Mo4Cr3WMn4Si4 in P-43m | SevenNet-l3i5 (machine-learned potential) | shear modulus (Hill average): 42.82 GPa | Young's modulus (Hill average): 123.2 GPa | elastic constant C11: 349.9 GPa | elastic constant C12: 329.7 GPa | elastic constant C44: 99.42 GPa | Poisson's ratio (Hill average): 0.439
Li2NbVS4 in P-6m2 | r2SCAN meta-GGA | shear modulus (Hill average): 61.80 GPa | Young's modulus (Hill average): 149.4 GPa | elastic constant C11: 199.1 GPa | elastic constant C12: 52.59 GPa | elastic constant C13: 34.27 GPa
CuAg$_8$ in C2/m | PET-OMat-S (machine-learned potential) | bulk modulus: 89 GPa
CuAu$_2$Ta in P4/mmm | LAK (remark: doubtful: it includes the strain energy of another functional's geometry) | formation energy: 0.04 eV/atom
LiSc$_2$Mg$_2$ in I4/mmm, under biaxial strain of +3% in the (100) plane, other dimensions fixed | DFT (PBEsol) | density of states within about 0.2 eV of the Fermi level: 1.093 states/eV per atom | energy relative to the unstrained cell: 10.73 meV/atom | mean in-plane stress, positive in tension: 2.559 GPa
Rb2TlScCl6 in P4/mmm | rSCAN (remark: doubtful: it includes the strain energy of another functional's geometry) | formation energy: -1.93 eV/atom
HgEu in Pm$\bar{3}$m | r2SCAN meta-GGA | longitudinal speed of sound in a polycrystal: 2.596 km/s | transverse speed of sound in a polycrystal: 1.436 km/s | elastic Debye temperature: 155.3 K
Be$_2$SSe in I$\bar{4}$2d, under biaxial strain of -3% in the (100) plane, other dimensions fixed | r2SCAN meta-GGA | theoretical band gap: 3.01 eV
L12 GaFe$_3$, +2% uniaxial deformation along [110], cell otherwise fixed | OFR2 | magnetic moment: 1.76 μB/atom
Fe2Pd2Ni3 in C2/m, -0.8% biaxial strain in the (001) plane | PBEsol+DMFT | largest lasting moment of a d shell in the paramagnet: 2.573 μB | largest instantaneous moment of a d shell: 2.786 μB
AsCl$_3$ in R$\bar{3}$ | DFT-LDA | volume: 24.1 Å³/atom
ε-In$_2$S$_3$ | r2SCAN meta-GGA | hole mass (harmonic mean over directions): 0.720 m_e